Computed values

r2SCAN with a full core hole gives a hydroxyl's O at interstitial H (charge +1) in amorphous In-Zn-O with In:Zn = 2:1 (remark: such values missed their lab check; a learned potential made the glass; some sites aren't minima in HSE06; some sites include a lasting rearrangement of the glass) a 1σ of the O K-edge XANES centroid (N = 32 sites) of 0.23 eV, an O K-edge XAS centroid (528–548 eV, 1 eV broadening, calibrated to the measured ZnO peak, averaged over the 5 O sites bonded to 2 In) of 539.32 eV, a mean O K-edge absorption centroid energy of the 10 O atoms bonded to 2 In and 1 Zn (window 528–548 eV, broadening 1 eV, energy scale calibrated to the measured peak of ZnO) of 539.35 eV, an O K-edge XAS centroid (528–548 eV, 1 eV broadening, calibrated to the measured ZnO peak, averaged over the 10 O sites bonded to 3 In) of 539.23 eV, a mean O K-edge absorption centroid energy of the 3 O atoms bonded to 1 In and 1 Zn (window 528–548 eV, broadening 1 eV, energy scale calibrated to the measured peak of ZnO) of 539.12 eV and a mean O K-edge absorption centroid energy of the 4 O atoms bonded to 1 In and 2 Zn (window 528–548 eV, broadening 1 eV, energy scale calibrated to the measured peak of ZnO) of 539.19 eV.